DFT results

[DFT (r2SCAN)] TaW₂SnS₈, neutral V_S center (next to 1 Ta and 2 W) in a sheet, 36-atom simulation cell: work function Φ = 5.96 eV
[HISS] CrB-type ScSi, Ta_Sc center, 1-in-14 replacement: density of states within about 0.4 eV of the Fermi energy = 0.359 states/eV per atom
[r²SCAN+rVV10] ordered GeS₀.₂₅Se₀.₇₅ (P2₁/m, #11), neutral V_Se center (site 1 of 3), 32-atom simulation cell: average displacement of first-nearest-neighbor atoms away from the defect site = -0.453 Å, maximum host-atom displacement = 0.586 Å
[DFT (r2SCAN)] CoNi2AuN (P4/mmm), Zn substituting for Co, 1 in 6: density of states within about 0.4 eV of the Fermi energy = 0.669 states/eV per atom, spin polarization near EF = -43.48 %, net spin magnetization integrated over the cell = 11.1 μB, largest local magnetic moment (spin contribution) = 1.796 μB